Simulation summary

cubic NdB6(111) on hexagonal WC(11-20)
functional: r2SCAN+rVV10
work of separation: 3.38 J/m²
shortest distance across: 1.65 Å
contact potential: -0.64 eV

Fm-3m ErAs(100) on Pm-3m PdCu3(100)
functional: r2SCAN+rVV10
work of separation: 2.27 J/m²
shortest distance across: 2.55 Å
contact potential: -0.85 eV

Fm-3m Pd(111) on Pm-3m CuAu3(111)
functional: r2SCAN+rVV10
work of separation: 3.46 J/m²
shortest distance across: 2.69 Å
contact potential: 0.09 eV

NiAl(110) coating on HfC(001)
functional: r2SCAN+rVV10
work of separation: 2.36 J/m²
work of adhesion (at most twice the metal's surface energy): 2.36 J/m²
contact angle: 80 degrees
spacing: 2.22 Å

ζ-Fe2N-type W2C(010) on hexagonal TaB2(0001)
functional: r2SCAN+rVV10
work of separation: 5.65 J/m²
shortest distance across: 2.14 Å
contact potential: -0.14 eV

body-centered cubic Mo(110) on orthorhombic Ag2BaSnSe4(100)
functional: r2SCAN+rVV10
shortest distance across: 2.55 Å
interface dipole: -0.34 eV

tetragonal Zr3GeO8(001) on tetragonal WSi2(001)
functional: r2SCAN+rVV10
remark: this method missed its lab check
static permittivity of the film's bulk crystal along the normal: 15.7
electronic permittivity of the film's bulk crystal along the normal: 4.56

polar orthorhombic ZrO2(100) on rhombohedral RhF3(01-12)
functional: r2SCAN+rVV10
work of separation: 2.35 J/m²
shortest distance across: 2.00 Å
interface dipole: -0.89 eV

Pd(111) coating on β-gallia-structured Al2O3(100)
functional: r2SCAN+rVV10
remark: this method failed a lab check: a work of adhesion's change between two substrates
work of separation: 0.80 J/m²
work of adhesion (at most twice the metal's surface energy): 0.80 J/m²
contact angle: 125 degrees
expt.: Pd on Al2O3: work of adhesion 0.477 J/m² (polycrystal, liquid metal)

cubic BaSnO3(100)/tetragonal BaHfN2(001) interface
functional: r2SCAN+rVV10 with HSE06 band edges
valence offset (film less substrate): -1.68 eV
conduction offset (film less substrate): -1.24 eV

Ag(111) coating on ZnAl2O4(001)
functional: r2SCAN+rVV10 with HSE06 band edges
electron barrier: 2.48 eV

amorphous Zr0.7La0.3O1.85/In2AsP heterojunction
functional: r2SCAN with hybrid band edges
remark: a learned potential made the glass; this method failed its lab check
electron barrier: 2.724 eV
hole barrier: 2.262 eV

cuprite Cu2O(110)/tetragonal InGaSb2(001) [zincblende (100)] interface
functional: r2SCAN+rVV10 with HSE06 band edges
valence offset (film less substrate): -1.14 eV
conduction offset (film less substrate): 0.70 eV

orthorhombic Ca2Sn(100) contacted by orthorhombic Ni2Si(001)
functional: r2SCAN+rVV10 with HSE06 band edges
remark: this method failed a lab check: a barrier's change between two metals on one substrate
electron barrier: 0.20 eV
hole barrier: 0.18 eV

monoclinic ScAl3N4(010) [wurtzite (11-20)] on cubic Si(111)
functional: r2SCAN+rVV10
shortest distance across: 1.78 Å

tetragonal TiAl(101) on α-Co2Si(001)
functional: r2SCAN+rVV10
work of separation: 4.22 J/m²
shortest distance across: 2.33 Å
contact potential: -0.36 eV